DFT results

With DFT (r2SCAN), we obtain for CdMgSe2 [R-3m] a volume of 21.8 Å³ per atom.